First-principles data

## HfNbTi2Si4 in Pmmm, at 2.5 GPa
DFT (r2SCAN) results
volume per atom: 15.3 Å³/atom